Simulation summary

harmonic transition-state theory on rev-vdW-DF2 predicts that the dissociation step O2(a) → 2 O(a) over Ru(0001) with an adlayer of 5.9 CO per nm² (periodic surface cell of 1.02 square nanometres) (remark: this method missed its lab check on clean surfaces' barriers; an adsorbed state may be short-lived; no saddle, as the path falls straight to the products) has a log10 k_fwd (s⁻¹) at 200 °C of 12.0, a log10 k_fwd (s⁻¹) at 300 °C of 12.1 and a log10 k_fwd (s⁻¹) at 400 °C of 12.2.
harmonic transition-state theory on optB88-vdW//rev-vdW-DF2 predicts that the reaction TiCpCl3* → Ti(cyclo[CCHCHCHCH])Cl3* + H* on Si-terminated C54-TiSi2(111) precovered with 17.6 Ti per nm² (periodic surface cell of 1.36 square nanometres) (remark: the same calculation in rev-vdW-DF2 missed its lab check on clean surfaces' barriers; the program warned about an electronic state; an adsorbed state may be short-lived; it may split as it lands; only an estimate, as no saddle converged; may be too fast, as any rise to the separated fragments isn't counted; further bonds break past the saddle) has a log10 k_fwd (s⁻¹) at 200 °C of 9.3, a log10 k_fwd (s⁻¹) at 300 °C of 10.0 and a log10 k_fwd (s⁻¹) at 400 °C of 10.5.
harmonic transition-state theory on RPBE//rev-vdW-DF2 gives the reaction Al(N(CH3)2)Cl2* → AlCl2* + N(CH3)2* on Al-terminated Ni2Al3(10-11) a log10 k_fwd (s⁻¹) at 200 °C of 4.5, a log10 k_fwd (s⁻¹) at 300 °C of 6.1, a log10 k_fwd (s⁻¹) at 400 °C of 7.3, a log10 of the site-normalized backward rate constant in s⁻¹ at unit coverages, 300 °C of 6.5 and a log10 of the probability of reaction per surface impingement from the gas at 300 °C of 0.0.
harmonic transition-state theory on rev-vdW-DF2 predicts that the reaction cyclo[CH2CHCHCHCHCH]* → C6H6* + H* on Al/Ru-terminated RuAl(110) (remark: this method missed its lab check on barriers) has a log10 k_fwd (s⁻¹) at 200 °C of 8.2, a log10 k_fwd (s⁻¹) at 300 °C of 9.1, a log10 k_fwd (s⁻¹) at 400 °C of 9.8 and a log10 of the site-normalized backward rate constant in s⁻¹ at unit coverages, 300 °C of 3.8.
harmonic transition-state theory on r²SCAN+rVV10//rev-vdW-DF2 predicts that the reaction Pt(CH3)3(Cp)* → Pt(cyclo[CCHCHCHCH])(CH3)3* + H* on Si-terminated PtSi(011) (axes b < a < c) precovered with 15.8 Si per nm² (1.58 nm² cell) (remark: the same calculation in rev-vdW-DF2 missed its lab check on clean surfaces' barriers; the search may have missed a lower arrangement of the layer; the barrier may be far too high, as the top wasn't joined to the reactant; no saddle, as the path falls straight to the products; may be too fast, as any rise to the separated fragments isn't counted) has a log10 k_fwd (s⁻¹) at 200 °C of 6.1, a log10 k_fwd (s⁻¹) at 300 °C of 7.3, a log10 k_fwd (s⁻¹) at 400 °C of 8.1 and a log10 of the probability of reaction per surface impingement from the gas at 300 °C of -5.2.
harmonic transition-state theory on RPBE//rev-vdW-DF2 predicts that the reaction Ta(HN(CH3)2)(N(CH3)2)4(NH2)* → Ta(N(CH3)2)4(NH2)* + HN(CH3)2* on N-terminated ε-TaN(10-11) has a log10 k_fwd (s⁻¹) at 200 °C of 12.4, a log10 k_fwd (s⁻¹) at 300 °C of 12.6, a log10 k_fwd (s⁻¹) at 400 °C of 12.8 and a log10 of the site-normalized backward rate constant in s⁻¹ at unit coverages, 300 °C of 1.2.
harmonic transition-state theory on optB88-vdW//rev-vdW-DF2 gives Si3H8* → SiH3SiH2SiH2* + H* on Si-terminated RhSi(011) (MnP type, b < a < c) with 10.1 F nm⁻² preadsorbed (periodic surface cell of 1.58 square nanometres) (remark: the same calculation in rev-vdW-DF2 missed its lab check on clean surfaces' barriers; the surface itself rearranges; the layer rearranges into a lower form than its reference; the layer has a lower arrangement that the search missed; counts from the reactant's rearranged layer; may include a further rebuilding of the surface; a lower path, on which other bonds change too, may exist; the barrier may be too low, as DFT didn't follow the whole path; DFT didn't follow the whole path) a log10 k_fwd (s⁻¹) at 200 °C of 9.3, a log10 k_fwd (s⁻¹) at 300 °C of 9.9 and a log10 k_fwd (s⁻¹) at 400 °C of 10.3.
harmonic transition-state theory on RPBE//rev-vdW-DF2 gives the reaction SiH2I2* → SiHI2* + H* on Si-terminated IrSi(011) (axes b < a < c) precovered with 2.5 CH2CHCH2 per nm² (periodic surface cell of 1.57 square nanometres) (remark: it may split as it lands; the reactant is unbound in this method, so this means little) a log10 k_fwd (s⁻¹) at 200 °C of 3.5, a log10 k_fwd (s⁻¹) at 300 °C of 5.0 and a log10 k_fwd (s⁻¹) at 400 °C of 6.0.
harmonic transition-state theory on r²SCAN+rVV10//rev-vdW-DF2 predicts that the reaction SiI3* → SiI2* + I* on Si-terminated Mo5Si3(110) (remark: the same calculation in rev-vdW-DF2 missed its lab check on barriers; the barrier may be too low, as DFT didn't follow the whole path; the saddle is mainly another motion than the bond's breaking) has a log10 k_fwd (s⁻¹) at 200 °C of 11.9, a log10 k_fwd (s⁻¹) at 300 °C of 12.0, a log10 k_fwd (s⁻¹) at 400 °C of 12.1 and a log10 of the site-normalized backward rate constant in s⁻¹ at unit coverages, 300 °C of 2.1.
harmonic transition-state theory on RPBE//rev-vdW-DF2 gives the reaction Co(CO)3(NO)* → Co(CO)2(NO)* + CO* on Co/Si-terminated CoSi(100) precovered with 13.7 Si per nm² (1.17 nm² cell) (remark: an adsorbed state may be short-lived; may be too fast, as any rise to the separated fragments isn't counted) a log10 k_fwd (s⁻¹) at 200 °C of 9.0, a log10 k_fwd (s⁻¹) at 300 °C of 9.9 and a log10 k_fwd (s⁻¹) at 400 °C of 10.4.
harmonic transition-state theory on rev-vdW-DF2 gives the reaction NH2* + O* → NH* + OH* on Al/Cu-terminated η2-CuAl(001) (axes b < c < a) (remark: this method missed its lab check on barriers) a log10 of the forward reaction rate per site in s⁻¹ at unit coverages and 200 °C of 2.6, a log10 of the forward reaction rate per site in s⁻¹ at unit coverages and 300 °C of 4.4, a log10 of the forward reaction rate per site in s⁻¹ at unit coverages and 400 °C of 5.6 and a log10 of the site-normalized backward rate constant in s⁻¹ at unit coverages, 300 °C of 10.1.
harmonic transition-state theory on optB88-vdW//rev-vdW-DF2 predicts that the migration of the cyclo[C(CH2CH2)CHCHCHCH] ligand from Ir(cyclo[C(CH2CH2)CHCHCHCH])(cod)* onto the Ir(100) surface, leaving Ir(cod)* (cod: 1,5-cyclooctadiene) (remark: the same calculation in rev-vdW-DF2 missed its lab check on barriers; an adsorbate's ring lies on the surface, and has nearly left its metal; close to its periodic image, so may depend on the cell's size; the barrier may be far too high, as the path may not begin at the reactant's lowest pose; no saddle, as the path falls straight to the products) has a log10 k_fwd (s⁻¹) at 200 °C of 7.2, a log10 k_fwd (s⁻¹) at 300 °C of 8.2 and a log10 k_fwd (s⁻¹) at 400 °C of 8.8.
harmonic transition-state theory on optB88-vdW//rev-vdW-DF2 predicts that the splitting of surface-bound SiH3Br into surface-bound SiH3 and one bromine adatom on the molybdenum/silicon-terminated (110) face of tetragonal MoSi2 (remark: the same calculation in rev-vdW-DF2 missed its lab check on barriers; it probably has a faster way to split) has a log10 k_fwd (s⁻¹) at 200 °C of 11.8, a log10 k_fwd (s⁻¹) at 300 °C of 11.9, a log10 k_fwd (s⁻¹) at 400 °C of 12.0, a log10 of the site-normalized backward rate constant in s⁻¹ at unit coverages, 300 °C of 10.2 and a log10 of the probability of reaction per surface impingement from the gas at 300 °C of 0.0.
harmonic transition-state theory on RPBE//rev-vdW-DF2 predicts that the reaction Rh(cod)(Cp)* → Rh(cyclo[CCH2CH2CHCHCH2CH2CH])(Cp)* + H* on Rh(211) precovered with 11.2 H per nm² (1.78 nm² cell, cod: 1,5-cyclooctadiene) (remark: an adsorbate's ring lies on the surface, and has nearly left its metal; the barrier may be too high, as the path starts above the reactants' lowest state; may be too fast, as any rise to the separated fragments isn't counted; the reactant is unbound in this method, so this means little) has a log10 k_fwd (s⁻¹) at 200 °C of -6.1, a log10 k_fwd (s⁻¹) at 300 °C of -2.9 and a log10 k_fwd (s⁻¹) at 400 °C of -0.6.
harmonic transition-state theory on RPBE//rev-vdW-DF2 gives the reaction H2* → 2 H* on Si-terminated tetragonal WSi2(112) precovered with 7.2 F per nm² (periodic surface cell of 1.24 square nanometres) (remark: the surface itself rearranges; may include a further rebuilding of the surface) a log10 k_fwd (s⁻¹) at 200 °C of -1.6, a log10 k_fwd (s⁻¹) at 300 °C of 0.4, a log10 k_fwd (s⁻¹) at 400 °C of 1.8, a log10 of the site-normalized backward rate constant in s⁻¹ at unit coverages, 300 °C of -0.2 and a log10 of the unblocked reaction probability per gas-surface encounter at 300 °C (no blocking by the layer) of -12.5.
harmonic transition-state theory on RPBE//rev-vdW-DF2 gives the reaction NH3* + I* → NH2* + HI* on Mo(111) (remark: the barrier may be too low, as DFT didn't follow the whole path; the saddle is mainly another motion than the bond's breaking) a log10 of the forward reaction rate per site in s⁻¹ at unit coverages and 200 °C of -9.8, a log10 of the forward reaction rate per site in s⁻¹ at unit coverages and 300 °C of -5.7, a log10 of the forward reaction rate per site in s⁻¹ at unit coverages and 400 °C of -2.9 and a log10 of the site-normalized backward rate constant in s⁻¹ at unit coverages, 300 °C of 10.2.
harmonic transition-state theory on rev-vdW-DF2 predicts that the reaction Cu(hfac)2* → Cu(CF3C(O)CC(CF3)O)(hfac)* + H* on Al/Cu-terminated θ-CuAl2(101) (hfac: hexafluoroacetylacetonate) (remark: this method missed its lab check on barriers; a bond is so stretched that an adsorbate may be little more than its pieces; the surface itself rearranges; the barrier may be far too high, as the path may not begin at the reactant's lowest pose; it probably has a faster way to split) has a log10 k_fwd (s⁻¹) at 200 °C of -1.5, a log10 k_fwd (s⁻¹) at 300 °C of 0.9 and a log10 k_fwd (s⁻¹) at 400 °C of 2.7.
harmonic transition-state theory on RPBE//rev-vdW-DF2 predicts that SiH3Cl* dissociation to SiH2Cl* + H* over Si-precovered, Si-terminated NiSi2(111) (15.6 adatoms/nm²) (periodic surface cell of 1.15 square nanometres) (remark: the reactant is unbound in this method, so this means little) has a log10 k_fwd (s⁻¹) at 200 °C of 2.6, a log10 k_fwd (s⁻¹) at 300 °C of 4.1 and a log10 k_fwd (s⁻¹) at 400 °C of 5.2.
harmonic transition-state theory on optB88-vdW//rev-vdW-DF2 gives the splitting of surface-bound Si2H6 into adsorbed SiH3SiH2 and one hydrogen adatom on the silicon-terminated (10-12) face of TaSi2 precovered with 15.7 fluorine atoms per square nanometer (periodic surface cell of 1.53 square nanometres) (remark: the same calculation in rev-vdW-DF2 missed its lab check on clean surfaces' barriers; the surface itself rearranges; the layer rearranges into a lower form than its reference; it may split as it lands; the layer has a lower arrangement that the search missed; counts from the reactant's rearranged layer; the search may have missed a lower arrangement of the layer; may include a further rebuilding of the surface) a log10 k_fwd (s⁻¹) at 200 °C of 4.0, a log10 k_fwd (s⁻¹) at 300 °C of 5.5 and a log10 k_fwd (s⁻¹) at 400 °C of 6.6.
harmonic transition-state theory on RPBE//rev-vdW-DF2 gives the reaction cyclo[C(CHCH)CHCHCHCH]* → CHCHCHCHCCHCH* on Ni/Si-terminated NiSi(010) (axes b < a < c) a log10 k_fwd (s⁻¹) at 200 °C of 2.2, a log10 k_fwd (s⁻¹) at 300 °C of 4.2, a log10 k_fwd (s⁻¹) at 400 °C of 5.6 and a lg(k_rev/s⁻¹) at 300 °C of 2.4.
harmonic transition-state theory on r²SCAN+rVV10//rev-vdW-DF2 predicts that the reaction cyclo[CH(SiCl2)CHCHCHCH]* → (Cp)* + SiCl2* on Si/Ti-terminated Ti5Si3(0001) (remark: the same calculation in rev-vdW-DF2 missed its lab check on barriers; run without spin, with rev-vdW-DF2's change with spin added; the program warned about an electronic state; the saddle has no imaginary mode on a rigid slab; the barrier may be too low, as DFT didn't follow the whole path) has a log10 k_fwd (s⁻¹) at 200 °C of 11.1, a log10 k_fwd (s⁻¹) at 300 °C of 11.4, a log10 k_fwd (s⁻¹) at 400 °C of 11.6 and a log10 of the site-normalized backward rate constant in s⁻¹ at unit coverages, 300 °C of 1.2.
harmonic transition-state theory on rev-vdW-DF2 predicts that the reaction Zr(MeCp)* → Zr(cyclo[C(CH3)CHCCHCH])* + H* on Al-terminated D023-ZrAl3(110) (remark: this method missed its lab check on barriers) has a log10 k_fwd (s⁻¹) at 200 °C of -4.7, a log10 k_fwd (s⁻¹) at 300 °C of -1.7, a log10 k_fwd (s⁻¹) at 400 °C of 0.4 and a log10 of the site-normalized backward rate constant in s⁻¹ at unit coverages, 300 °C of 2.9.
harmonic transition-state theory on r²SCAN+rVV10//rev-vdW-DF2 predicts that the reaction Mo(NH2)(PF3)5* → Mo(NH2)(PF3)4* + PF3* on Mo/N-terminated β-Mo2N(001) (remark: the same calculation in rev-vdW-DF2 missed its lab check on barriers) has a log10 k_fwd (s⁻¹) at 200 °C of 5.1, a log10 k_fwd (s⁻¹) at 300 °C of 6.4, a log10 k_fwd (s⁻¹) at 400 °C of 7.4 and a log10 of the site-normalized backward rate constant in s⁻¹ at unit coverages, 300 °C of -18.3.
harmonic transition-state theory on optB88-vdW//rev-vdW-DF2 predicts that the reaction SiH3N(CH3)2* → N(CH3)2* + SiH3* on Si-terminated CoSi2(111) precovered with 6.3 CH2CHCH2 per nm² (1.12 nm² cell) (remark: the same calculation in rev-vdW-DF2 missed its lab check on clean surfaces' barriers; the surface itself rearranges; the barrier may be too high, as the path starts above the reactants' lowest state; the layer rearranges into a higher form than its reference, and a lower one may exist; the search may have missed a lower arrangement of the layer; the barrier may be too low, as DFT didn't follow the whole path; a lower path may have been missed; may be too fast, as any rise to the separated fragments isn't counted) has a log10 k_fwd (s⁻¹) at 200 °C of -66.0, a log10 k_fwd (s⁻¹) at 300 °C of -53.0 and a log10 k_fwd (s⁻¹) at 400 °C of -43.8.
harmonic transition-state theory on RPBE//rev-vdW-DF2 gives the loss of one H atom from a ligand of adsorbed Pt(acac)2 yielding Pt(CH3C(O)CHC(CH2)O)(acac)* and H* on Pt(111) (acac: acetylacetonate) (remark: the reactant is unbound in this method, so this means little) a log10 k_fwd (s⁻¹) at 200 °C of 1.9, a log10 k_fwd (s⁻¹) at 300 °C of 3.7 and a log10 k_fwd (s⁻¹) at 400 °C of 4.9.
harmonic transition-state theory on optB88-vdW//rev-vdW-DF2 gives the reaction SiHCl3* → SiHCl2* + Cl* on Ni-terminated δ-Ni2Si(100) (axes b < a < c) precovered with 2.9 PF3 per nm² (periodic surface cell of 1.05 square nanometres) (remark: the same calculation in rev-vdW-DF2 missed its lab check on clean surfaces' barriers; the layer rearranges into a higher form than its reference, and a lower one may exist; an adsorbed state may be short-lived; it may split as it lands) a log10 k_fwd (s⁻¹) at 200 °C of 8.0, a log10 k_fwd (s⁻¹) at 300 °C of 8.8 and a log10 k_fwd (s⁻¹) at 400 °C of 9.4.
harmonic transition-state theory on RPBE//rev-vdW-DF2 predicts that the reaction Ti(CH3)2(Cp)* → Ti(CH3)2* + (Cp)* on Si-terminated TiSi(210) (axes b < c < a) (remark: DFT didn't follow the whole path) has a log10 k_fwd (s⁻¹) at 200 °C of 2.3, a log10 k_fwd (s⁻¹) at 300 °C of 4.4, a log10 k_fwd (s⁻¹) at 400 °C of 5.9 and a log10 of the site-normalized backward rate constant in s⁻¹ at unit coverages, 300 °C of 6.0.
harmonic transition-state theory on rev-vdW-DF2 gives the reaction AlH(CH3)2* → Al(CH3)2* + H* on Al-terminated γ-TiAl(110) precovered with 7.3 I per nm² (periodic surface cell of 1.37 square nanometres) (remark: this method missed its lab check on clean surfaces' barriers; the surface itself rearranges; the layer rearranges into a lower form than its reference; an adsorbed state may be short-lived; the layer has a lower arrangement that the search missed; counts from the reactant's rearranged layer; the search may have missed a lower arrangement of the layer; may include a further rebuilding of the surface; the barrier may be too low, as DFT didn't follow the whole path) a log10 k_fwd (s⁻¹) at 200 °C of 8.4, a log10 k_fwd (s⁻¹) at 300 °C of 9.1, a log10 k_fwd (s⁻¹) at 400 °C of 9.6 and a log10 of the site-normalized backward rate constant in s⁻¹ at unit coverages, 300 °C of 0.6.
harmonic transition-state theory on rev-vdW-DF2 gives the reaction Sc(Me-amd)Cp2* → ScCp2* + Me-amd* on Al/Sc-terminated Al3Sc(111) precovered with 2.0 (Cp) per nm² (2.03 nm² cell, Me-amd: N,N'-dimethylacetamidinate) (remark: this method missed its lab check on clean surfaces' barriers; the barrier may be too high, as the path starts above the reactants' lowest state; the layer rearranges into a higher form than its reference, and a lower one may exist; DFT didn't follow the whole path; may be too fast, as any rise to the separated fragments isn't counted) a log10 k_fwd (s⁻¹) at 200 °C of -18.2, a log10 k_fwd (s⁻¹) at 300 °C of -13.3, a log10 k_fwd (s⁻¹) at 400 °C of -9.8 and a log10 of the unblocked reaction probability per gas-surface encounter at 300 °C (no blocking by the layer) of -23.4.
harmonic transition-state theory on rev-vdW-DF2 gives the decomposition of surface-bound CHNH2 to surface-bound NH2 and CH on aluminum-terminated NiAl(100) (remark: this method missed its lab check on barriers) a log10 k_fwd (s⁻¹) at 200 °C of 5.3, a log10 k_fwd (s⁻¹) at 300 °C of 6.8, a log10 k_fwd (s⁻¹) at 400 °C of 7.9 and a log10 of the site-normalized backward rate constant in s⁻¹ at unit coverages, 300 °C of -6.4.
harmonic transition-state theory on optB88-vdW//rev-vdW-DF2 predicts that the reaction MoOCl4* → MoCl4* + O* on Si-terminated Mo3Si(110) precovered with 5.9 CH3 per nm² (1.35 nm² cell) (remark: the same calculation in rev-vdW-DF2 missed its lab check on clean surfaces' barriers; the layer rearranges into a higher form than its reference, and a lower one may exist; may be too fast, as any rise to the separated fragments isn't counted) has a log10 k_fwd (s⁻¹) at 200 °C of 5.0, a log10 k_fwd (s⁻¹) at 300 °C of 6.3, a log10 k_fwd (s⁻¹) at 400 °C of 7.2 and a log10 of the unblocked reaction probability per gas-surface encounter at 300 °C (no blocking by the layer) of 0.0.